GaTi6Sb [P-6m2], under 7.5 GPa by SCAN => computed Eg 0.0 eV
MoTaSe4 [Cm], +1% isotropic strain within the (100) plane by PBE+D3(BJ) => a-axis length 12.51 Å, length of lattice vector b 3.392 Å, unit-cell parameter c 5.888 Å, mass density 7.981 g cm⁻³, mean distance to the closest neighbouring atom 2.558 Å, shortest bond length from Se to its first coordination sphere 2.551 Å
ZnCa2O3 [P-6m2] by rigid-ion Morse (force field) (remark: without LO-TO splitting) => highest optical phonon frequency at Γ 697 cm^-1
MnCrTe2 [Pmma], initial structure Pmc2_1 by MACE-MPA-0 (machine-learned potential) (remark: doubtful: it relaxed to a cell whose proportions differ from the given one's by over 8%) => ΔHf -0.1 eV atom⁻¹
ZnHgSSe [Pmm2], +1.5% biaxial strain in the (001) plane by r²SCAN => a-axis length 4.102 Å, length of lattice vector b 4.153 Å, unit-cell parameter c 5.750 Å, mass density 6.392 g cm⁻³, mean distance to the closest neighbouring atom 2.450 Å, shortest bond length from Zn to its first coordination sphere 2.380 Å
W4Se7Te [P3m1], -1.2% isotropic strain within the (0001) plane by GFN1-xTB (tight binding) => atomic volume 18 Å3/atom
ZnCd4Se4Te [R3m], -1% [0001] uniaxial strain by HSEsol => computed lowest direct bandgap 0.670 eV
Ru2TaTi [P4/mmm], shear strain of +4.5% between the [100] and [001] directions by PET-MAD-S 1.6 (machine-learned potential) => elastic strain energy 8.369 meV per atom, τ_shear 3.857 GPa
NbSTe, ultrathin sheet by PBE (remark: doubtful) => electron work function 5.0 eV
Al3GaN4 [P3m1], -0.8% [0001] uniaxial strain by PBEsol => static dielectric constant 9
cubic sodium tantalate [Pm-3m], +3% uniaxial deformation along [001], cell otherwise fixed by PBE => mean distance to the closest neighbouring atom 2.168 Å, shortest bond length from Na to its first coordination sphere 2.816 Å, d_max from Na to its first coordination shell 2.859 Å
Cd4S3Se [Amm2], +3% [010] uniaxial strain by PET-OMat-S (machine-learned potential) => atomic volume 27 Å3/atom